{"compound": "wurtzite GaN", "system": "complex formed by a Ca-for-Ga substitution and a Ga monovacancy, spin state with total moment 2 μB for defect charge -2 and 1 μB for defect charge -3", "method": "r2SCAN meta-GGA", "remark": "one charge is never the lowest (negative U); the pair isn't bound at some charges; such values missed their lab check", "emission width at 0 K (hole capture at charge -3) [eV]": 0.31}
{"compound": "hydroxylated α-Al2O3(0001), with 15.3 bridging OH per nm²", "system": "band of the Al-O stretch of OH bonded to two Al (mixed with the bend of OH bonded to two Al; 3 modes per cell) at the reacting site after the step O-H* + MoCl5 → O-MoCl4* + HCl, 1.4 nm² cell", "method": "r2SCAN+rVV10", "remark": "not checked against measurements; the product may have lower forms; less sure, as it couples to atoms that were held", "infrared intensity (per cell, field normal to the surface) [km/mol]": 26}